Computed values

Crystal & Symmetry & Case & Method & Result \\
\hline
magnesium titanium nitride MgTiN2 & I-42d & temperature: 300 & r2SCAN+rVV10 & r2SCAN Boltzmann-transport lattice thermal conductivity κl along the best-conducting direction at room temperature 68.30 W m⁻¹ K⁻¹; average lattice thermal conductivity κL at room temperature without isotope scattering (Boltzmann transport equation, r2SCAN) 67.98 W m⁻¹ K⁻¹; proportion of heat-carrying phonon scattering due to four-phonon interactions in an r2SCAN BTE calculation at room temperature 2.5 %; Λ50 at room temperature (phonon BTE, r2SCAN) 86.6 nm; r2SCAN-BTE κl ∥ a at room temperature 60.15 W m⁻¹ K⁻¹; lattice thermal conductivity along the b axis at room temperature (BTE, r2SCAN) 60.15 W m⁻¹ K⁻¹ \\
ordered SnAs1.5P0.5 & Pbam & - & r2SCAN+rVV10 & r2SCAN Boltzmann-transport lattice thermal conductivity κl along the best-conducting direction at room temperature 17.94 W m⁻¹ K⁻¹ \\